crystal; symmetry; method; result
ordered TiIn₀.₈Al₀.₂; P4/mmm; DFT-r2SCAN; net magnetic moment 0.00 μB/atom
intermetallic Sr₃Rh₄Sn₄; I4̄3m; DFT-r2SCAN; "electrons per atom (filled shells, Rh 4d) 8.5; band centre from the Fermi level (filled shells, Rh 4d) -2.41 eV; electrons per atom (filled shells, Sn 5s) 1.5; band centre from the Fermi level (filled shells, Sn 5s) -7.70 eV; electrons per atom (filled shells, Sn 5p) 3.0; band centre from the Fermi level (filled shells, Sn 5p) -2.67 eV"
Y3MgAg2; P4/mmm; DFT-r2SCAN; "nearest neighbours (Y–Ag) 3.10 Å; nearest neighbours (Y–Mg) 3.31 Å"
Tl₂Pt₃SnS₆ (thallium platinum tin sulfide); P3̄m1; r2SCAN + spin-orbit coupling; "valence spin splitting 0.00 meV; valence spin splitting coefficient α 0.00 eV Å; conduction spin splitting 0.00 meV; conduction spin splitting coefficient α 0.00 eV Å"
Y6Cu11O24; P-1; DFT-r2SCAN; volume 11.1 Å³/atom
KH₄C₂PO₆; P2₁; DFT-r2SCAN; "gap slope with pressure 84.1 meV/GPa; theoretical gap slope with log volume -1.44 eV; theoretical least direct gap slope with log volume -1.29 eV; hydrostatic bulk modulus 17.1 GPa"
Tl3Co2Cl8; C2/m; r2SCAN+U+rVV10; "nearest neighbours (Co–Cl) 2.22 Å; nearest neighbours (Tl–Cl) 3.00 Å"
intermetallic Mg₆Pd₅Sn; Immm; DFT-r2SCAN; volume 16.7 Å³/atom
CaPtSi (calcium platinum silicide); Pnma; DFT-r2SCAN; volume 18.6 Å³/atom
TlYCrCl6; C2; DFT-HSE06; theoretical band gap 3.29 eV
Y₃Zn₂Si₃ (yttrium zinc silicide); Cmcm; DFT-r2SCAN; "mean Bader basin volume (Y) 16.5 Å³; mean Bader basin volume (Zn) 19.1 Å³; mean Bader basin volume (Si) 24.7 Å³"
Rb₂CaV₃F₁₂ (rubidium calcium vanadium fluoride); R3̄m; r2SCAN+U; site moments (V) 1.78 μB
La3In3Al; C2/m; DFT-r2SCAN; "mean Bader basin volume (La) 27.3 Å³; mean Bader basin volume (In) 35.2 Å³; mean Bader basin volume (Al) 22.9 Å³"
TlNiInF₆ (thallium nickel indium fluoride); P312; r2SCAN+U; mean spins with what they induce (Ni) 2 μB
intermetallic ZrFeCoSn; F4̄3m; DFT-r2SCAN; "plasma frequency 3.40 eV; rms Fermi velocity 4.47 ×10⁵ m/s; resistivity times mean free path 20.4 ×10⁻¹⁶ Ω m²"
Rb₃CaCe₂S₆ (rubidium calcium cerium sulfide); C2/m; r2SCAN+rVV10; "electrons per atom (filled shells, Rb 4p) 6.0; band centre from the Fermi level (filled shells, Rb 4p) -11.13 eV; electrons per atom (filled shells, Ce 5d) 2.0; electrons per atom (filled shells, Ce 4f) 1.1; band centre from the Fermi level (filled shells, Ce 4f) -0.90 eV; electrons per atom (filled shells, S 3p) 4.9"